With ωB97X-D3(BJ), we obtain for gaseous CuF(vtms)⁻ (doublet, anion of: fluoro(vinyltrimethylsilane)copper) an internuclear separation R(Cu–F) of 1.846 Å, a distance from the Cu centre to the nearest ligand C atom of 1.974 Å, a longest Cu–C distance from the central atom to a ligand of 2.146 Å and a F-Cu-vtms angle of 162 degrees.

Calculations on gaseous CuF(OH)⁺ (triplet, cation of: fluoro(hydroxo)copper) with ωB97X-D3(BJ) (remark: a ground state's spin is unsure) yield an internuclear separation R(Cu–F) of 1.683 Å, an internuclear separation R(Cu–O) of 1.902 Å and a F–Cu–O angle of 177 °.

With ωB97X-D3(BJ), we obtain for gaseous CuF (name: copper monofluoride) an internuclear separation R(Cu–F) of 1.774 Å.